compound & symmetry & theory & remark & result \\
\hline
2H-barium nickel trioxide & P6₃/mmc & r2SCAN+rVV10 & - & computed E_gap 1.64 eV \\
ordered Ge₁.₅Si₁.₅C & Pmm2 & r²SCAN & doubtful: the gap is so narrow that the bands may be crossed or inverted & computed lowest direct band-gap energy E_dir 0.093 eV \\